ordered Sr0.5Ca0.5WO4 (I-4), point defect Ta_W (site 1 of 2), 1 in every 4 substituted
functional: GGA-PBE
lattice parameter a: 5.418 angstrom
c-axis length: 11.78 angstrom
doped-site bond distance d_avg, averaged over the 4 nearest neighbours: 1.881 angstrom
change in average atomic volume: -0.172 %

Y2Al3SnSi (Cm)
functional: GGA-PBEsol
lattice parameter a: 10.40 angstrom
unit-cell edge length b: 4.104 angstrom
c-axis length: 6.793 angstrom

NbWS2Se2 (Pm)
functional: r²SCAN+D3(BJ)
lattice parameter a: 5.752 angstrom
unit-cell edge length b: 3.320 angstrom
c-axis length: 12.59 angstrom
lattice parameter β (conventional cell): 90.47 °

GaS (R-3m), As substituting for S, under +2.4% of biaxial strain in the (0001) plane, 1 in 32
functional: PBE+D3(BJ)
lattice parameter a: 3.703 angstrom
c-axis length: 22.55 angstrom
doped-site bond distance d_avg, averaged over the 3 nearest neighbours: 2.427 angstrom
change in average atomic volume: -0.690 %

Ba2TiSnO6 (Fm-3m)
functional: LDA
lattice parameter a: 8.027 angstrom

ordered Si0.25Ge0.75O2 (C2), point defect Al_Si, 1 in every 4 substituted
functional: GGA-PBEsol
lattice parameter a: 7.121 angstrom
unit-cell edge length b: 7.107 angstrom
c-axis length: 7.089 angstrom
doped-site bond distance d_avg, averaged over the 4 nearest neighbours: 1.745 angstrom
change in average atomic volume: 1.446 %

B3 calcium sulphide, point defect Se_S, 1 in every 16 substituted
functional: GGA-PBE
lattice parameter a: 6.325 angstrom
doped-site bond distance d_avg, averaged over the 4 nearest neighbours: 2.837 angstrom
change in average atomic volume: 0.820 %

Cd2SeTe (P3m1)
functional: GGA-PBEsol
lattice parameter a: 4.443 angstrom
c-axis length: 7.272 angstrom
density: 5.761 g/cm3
average nearest-neighbor distance ⟨dNN⟩: 2.680 angstrom
minimum interatomic distance: 2.633 angstrom